{"formula": "C2GaNb3", "sg": "P63/mmc, hexagonal", "case": "substitutional Si on the Ga site, 1-in-8 replacement", "xc": "hybrid DFT (HSE06)", "substitutional energy [eV]": 0.26}
{"formula": "Mg2Ga", "sg": "P63/mmc", "case": "In substituting for Mg, 1 in 36", "xc": "MS0", "remark": "doubtful: it includes the strain energy of another functional's geometry", "substitutional energy [eV]": -0.22}
{"formula": "C11b AlCr2", "sg": "I4/mmm, tetragonal", "case": "substitutional Rh on the Cr site, 1-in-18 replacement", "xc": "LAK", "remark": "doubtful: it includes the strain energy of another functional's geometry", "substitutional energy [eV]": -1.43}
{"formula": "Ga3La2Pt4Si", "sg": "C222, orthorhombic", "case": "substitutional Hg on the Ga site (5-fold site), 1-in-9 replacement", "xc": "DFT-PBEsol", "substitutional energy [eV]": 1.24}
{"formula": "AlCTi2 MAX phase", "case": "substitutional W on the Ti site, 1-in-16 replacement", "xc": "DFT-PBEsol", "substitutional energy [eV]": 0.61}
{"formula": "AuI", "sg": "Cmcm, orthorhombic", "case": "substitutional S on the I site, 1-in-16 replacement", "xc": "r²SCAN+D3(BJ)", "substitutional energy [eV]": 1.11}
{"formula": "CaCuO2", "sg": "P4/mmm", "case": "Fe substituting for Ca, 1 in 8", "xc": "OFR2", "remark": "doubtful: it includes the strain energy of another functional's geometry", "substitutional energy [eV]": 4.81}
{"formula": "Al3Pd4Y", "sg": "R-3m, rhombohedral", "case": "substitutional Ga on the Al site (7-fold site), 1-in-12 replacement", "xc": "hybrid DFT (HSE06)", "substitutional energy [eV]": 0.37}
{"formula": "fluorite-type H2V", "case": "substitutional Mo on the vanadium site, 1-in-16 replacement", "xc": "PET-OMat-S (machine-learned potential)", "substitutional energy [eV]": 0.88}
{"formula": "alpha′-Ag3In", "sg": "Pm-3m, cubic", "case": "substitutional Bi on the Ag site, 1-in-24 replacement", "xc": "DFT (LDA)", "remark": "doubtful: it includes the strain energy of another functional's geometry", "substitutional energy [eV]": 1.07}
{"formula": "Ti5VC2N4", "sg": "Cm", "case": "W substituting for Ti (site 4 of 5), 1 in 15", "xc": "DFT (r2SCAN)", "substitutional energy [eV]": 3.81}
{"formula": "Hf5N4", "sg": "R-3m, rhombohedral", "case": "substitutional O on the N site (site 2 of 2), 1-in-16 replacement", "xc": "hybrid DFT (HSE06)", "substitutional energy [eV]": -0.83}
{"formula": "MgScAu2Si2", "sg": "Amm2", "case": "Al substituting for Si, 1 in 8", "xc": "MACE-MPA-0 (machine-learned potential)", "substitutional energy [eV]": -0.08}
{"formula": "Ba4Mg3Ag", "sg": "P4/mmm", "case": "Pb substituting for Mg (14-fold site), 1 in 12", "xc": "DFT-PBEsol", "remark": "doubtful", "substitutional energy [eV]": -1.24}
{"formula": "Mn5Si3-type Zr5Si3", "sg": "P63/mcm", "case": "Ag substituting for Zr (8-fold site), 1 in 20", "xc": "hybrid DFT (HSE06)", "substitutional energy [eV]": 2.32}
{"formula": "Ag4CuMg5", "sg": "P4/mmm, tetragonal", "case": "substitutional Ni on the Ag site (8-fold site), 1-in-16 replacement", "xc": "BEEF-vdW", "remark": "doubtful: it includes the strain energy of another functional's geometry", "substitutional energy [eV]": 0.25}
{"formula": "LaNiGa3", "sg": "I4mm", "case": "Y substituting for La, 1 in 5", "xc": "DFT (r2SCAN)", "substitutional energy [eV]": 0.20}
{"formula": "Rh2Sr3Zn", "sg": "R-3c, rhombohedral", "case": "substitutional Ca on the Sr site, 1-in-12 replacement", "xc": "AM05", "remark": "doubtful: it includes the strain energy of another functional's geometry", "substitutional energy [eV]": -0.01}
{"formula": "L12 Fe3Pt", "sg": "Pm-3m", "case": "Sb substituting for Fe, 1 in 24", "xc": "DFT (LDA)", "remark": "doubtful: it includes the strain energy of another functional's geometry", "substitutional energy [eV]": -0.04}
{"formula": "Al2As6Ga3In", "sg": "P1, triclinic", "case": "substitutional Sn on the In site, 1-in-4 replacement", "xc": "DFT (r2SCAN)", "remark": "doubtful", "substitutional energy [eV]": 1.23}
{"formula": "GeN2OTi", "sg": "Cc, monoclinic", "case": "substitutional Ga on the Ge site, 1-in-6 replacement", "xc": "DFT (r2SCAN)", "substitutional energy [eV]": 1.35}
{"formula": "AgCu4Zn8", "sg": "C2/m, monoclinic", "case": "substitutional Au on the Zn site (12-fold site), 1-in-16 replacement", "xc": "DFT (r2SCAN)", "substitutional energy [eV]": -0.08}
{"formula": "AlGe4Pt3Y2", "sg": "P-4m2, tetragonal", "case": "substitutional Pb on the Ge site (site 3 of 3), 1-in-16 replacement", "xc": "optPBE-vdW", "remark": "doubtful: it includes the strain energy of another functional's geometry", "substitutional energy [eV]": 1.54}
{"formula": "Cu3Au-type Pt3Ti", "case": "substitutional Y on the Ti site, 1-in-8 replacement", "xc": "PET-MAD-S 1.6 (machine-learned potential)", "substitutional energy [eV]": -0.46}